Computed values

formula, symmetry, theory, formation energy per atom [eV atom⁻¹]
InAl5P6, P3m1, GGA-PBE, -0.55